| formula | symmetry | method | remark | theoretical Eg (with SOC) [eV] |
|---|---|---|---|---|
| Bi₂Pt₂ZrMg | I4̄2d | HSE06 hybrid DFT | - | 0.00 |
| AuAlSn | P4/nmm | r2SCAN meta-GGA | - | 0.00 |
| Mo₆SrTe₈ | R3̄ | HSE06 hybrid DFT | - | 0.00 |
| ZnCd₇Te₈ | F4̄3m | HSE06 hybrid DFT | - | 1.31 |
| TlCu₂O₁₀Se₂ | C2/m | r2SCAN meta-GGA | - | 0.00 |
| V₂Hf₄C₃S₃ | C2/c | r2SCAN meta-GGA | - | 0.00 |
| ZrSiSb₂ | Pm | r2SCAN meta-GGA | - | 0.00 |
| Al₈Fe₄Th | I4/mmm | r2SCAN meta-GGA | - | 0.00 |
| Au₂I₆Br | P1̄ | r2SCAN+rVV10 | - | 0.00 |
| TiBiS₂ | P3m1 | r2SCAN+rVV10 | - | 0.00 |
| Tl5NpS4 | C2/m | r2SCAN+rVV10 | - | 0.00 |
| HfRhP | Pnma | HSE06 hybrid DFT | - | 0.00 |
| SnIn₆Sr₂ | P3̄m1 | r2SCAN meta-GGA | - | 0.00 |
| AlHfPt₂ | P6₃/mmc | r2SCAN meta-GGA | - | 0.00 |
| SnZrRu₂ | P4/mmm | r2SCAN meta-GGA | - | 0.00 |
| Ru₅Ta₂Si | Pbam | r2SCAN meta-GGA | - | 0.00 |
| BiAu₂Sr₂P | P6̄m2 | HSE06 hybrid DFT | - | 0.00 |
| Cr₄BiSe₈ | R3̄m | r2SCAN meta-GGA | - | 0.00 |
| Au₄AgBa₈ | C2/m | r2SCAN meta-GGA | - | 0.00 |
| Ta3W2Mo3 | Pmmm | r2SCAN meta-GGA | - | 0.00 |
| V₃PbTl₂F₁₂ | C2/m | r2SCAN+U | - | 0.00 |
| Re₅Dy₁₂C₁₅ | P6̄2m | r2SCAN meta-GGA | 4f levels left out | 0.00 |
| AlWV₄ | Cmmm | r2SCAN meta-GGA | - | 0.00 |
| TiIn₃Y₃Te₈ | R3̄m | r2SCAN+rVV10 | - | 0.00 |